one-shot HSE06 on r2SCAN+rVV10 orbitals and geometries run on Pca2_1 Hf0.5Zr0.5O2 (101) slab in vacuum (4 cation layers), c-axis polarization, plane-by-plane Hf/Zr alternation, 1 extra F⁻ on the + surface and as many F in place of O on the − surface per 37 Å² cell (remark: not checked against measurements; the k-mesh can miss a band edge) finished: electron affinity (from the bulk band edge, polarization's positive face) = 2.24 eV, electron affinity (from the bulk band edge, polarization's negative face) = 3.17 eV
r2SCAN+rVV10 run on a free-standing (110) film of 2 cation layers cut from tetragonal (P42/nmc) HfO2, indexed on a 3.6 × 3.6 × 5.2 Å cell, with 2 H2O taken up on each face per 26 Å² cell (remark: not checked against measurements; sensitive to the arrangement of H; the k-mesh can miss a band edge) finished: electron affinity (from the bulk band edge, mean of both faces) = 0.62 eV
one-shot HSE06 on r2SCAN+rVV10 orbitals and geometries run on Pca2_1 ZrO2 (001) slab in vacuum (6 cation layers), polar axis [001], adsorbed species: NH2⁻ (positive face) and H⁺ (negative face), 1 each per 27 Å² (remark: not checked against measurements; sensitive to the arrangement of H; the k-mesh can miss a band edge) finished: electron affinity (from the bulk band edge, polarization's positive face) = 0.62 eV, electron affinity (from the bulk band edge, polarization's negative face) = 1.96 eV
r2SCAN+rVV10 run on freestanding AlN thin film with (100) surfaces and 9 cation layers derived from the Fm-3m rocksalt structure, clean surface (remark: not checked against measurements; the k-mesh can miss a band edge) finished: electron affinity (from the bulk band edge, mean of both faces) = -0.71 eV
one-shot HSE06 on r2SCAN+rVV10 orbitals and geometries run on free-standing TiO2(110) thin film (rutile, P42/mnm, 4 cation layers), 2×1 surface unit cell, area 38 Å², NH3 adsorbed on both sides, 1 on each (remark: not checked against measurements; sensitive to the arrangement of H; one-shot gaps come out too wide in this compound; the k-mesh can miss a band edge) finished: electron affinity (mean of both faces) = 2.45 eV, calculated band gap (counting any surface states) = 4.07 eV
r2SCAN+rVV10 run on unsupported (001) nanosheet of 5 cation layers taken from the θ polymorph of Al2O3 (C2/m), bare slab, Miller indices for a 11.8 × 2.9 × 5.6 Å cell (remark: not checked against measurements; the k-mesh can miss a band edge) finished: electron affinity (from the bulk band edge, face with the higher vacuum level) = 2.99 eV, electron affinity (from the bulk band edge, face with the lower vacuum level) = 2.65 eV
r2SCAN+rVV10 run on a free-standing (101) film of 6 cation layers cut from rutile (P42/mnm) SnO2, in-plane lattice relaxed, with areas as cut, bare (remark: not checked against measurements; the k-mesh can miss a band edge) finished: electron affinity (from the bulk band edge, mean of both faces) = 6.04 eV